First-principles data

monoclinic ordered PdSn0.5Ge0.5 in P21/m / DFT (r2SCAN) / calculated band gap with spin-orbit coupling 0.00 eV
trigonal Hf2CBrCl in P3m1 / r²SCAN+rVV10 / calculated band gap with spin-orbit coupling 0.00 eV
orthorhombic scandium hafnium germanide (ScHfGe2) in Amm2 / DFT (r2SCAN) / calculated band gap with spin-orbit coupling 0.00 eV
K2ScPaSe4 in P2/m / r²SCAN+rVV10 / calculated band gap with spin-orbit coupling 0.00 eV
Fr2CuAmBr6 in Fm-3m / r²SCAN+rVV10 / calculated band gap with spin-orbit coupling 0.00 eV
triclinic Mo3W2Cu5Sr10O30 in P-1 / hybrid DFT (HSE06) / calculated band gap with spin-orbit coupling 3.29 eV
Ca2Lu2CSb2 in I4/mmm / hybrid DFT (HSE06) / calculated band gap with spin-orbit coupling 0.00 eV
cubic Hf-Ru-Pt-Zn compound HfRuPtZn in F-43m / hybrid DFT (HSE06) / calculated band gap with spin-orbit coupling 0.00 eV
monoclinic scandium iridium silicide (Sc3Ir7Si4) in C2/m / DFT (r2SCAN) / calculated band gap with spin-orbit coupling 0.00 eV
orthorhombic Sc-Ir-Al compound Sc6IrAl5 in Cmmm / DFT (r2SCAN) / calculated band gap with spin-orbit coupling 0.00 eV
Pd6AuSn in P4/mmm / DFT (r2SCAN) / calculated band gap with spin-orbit coupling 0.00 eV
La2Pt3AgGa4 in P-4m2 / DFT (r2SCAN) / calculated band gap with spin-orbit coupling 0.00 eV
Ca4Pd2Au5 in P2/m / DFT (r2SCAN) / calculated band gap with spin-orbit coupling 0.00 eV
rhombohedral Zr-Pt-Al compound Zr2PtAl3 in R-3m / DFT (r2SCAN) / calculated band gap with spin-orbit coupling 0.00 eV
monoclinic platinum germanide (Pt5Ge2) in C2/c / DFT (r2SCAN) / calculated band gap with spin-orbit coupling 0.00 eV
Hf4SiC2 in Cmcm / DFT (r2SCAN) / calculated band gap with spin-orbit coupling 0.00 eV